r²SCAN predicts that the (110) surface of Fe5Pt4Ni (No. 47) (8.6 Å slab) has a vacuum work function of 4.95 eV.
GGA-PBEsol predicts that a sheet of LiO2Cl has an ionization energy of 5.19 eV.
MACE-MPA-0 (machine-learned potential) predicts that Zr8Si (No. 139) (remark: doubtful: it relaxed to a cell whose proportions differ from the given one's by over 8%) has a heat of formation of -0.13 eV per atom.
rMGGAC gives W3Mo2Si10 (No. 139) a density of states N(E) averaged over approximately EF ± 0.4 eV of 0.098 states/eV per atom.